r²SCAN (VASP, relaxed) gives substitutional P on Si site 12 (4 Ti and 4 Si neighbors) in the film of the amorphous Ti0.33Si0.67/Si contact (sample 1) a ΔE_seg (bulk reference) of -0.66 eV, a ΔSBH for electrons of 0.031 eV and an extra volume due to the impurity atom of -0.495 Å³.